Task: estimate the vdW-DF-C09 result for Ga8Al2N4As5P in Pm (remark: doubtful: it includes the strain energy of another functional's geometry).
Answer: energy of mixing from Ga4AlN2P3 and Ga4AlN2As3 in the R3m structure 3.312 meV/atom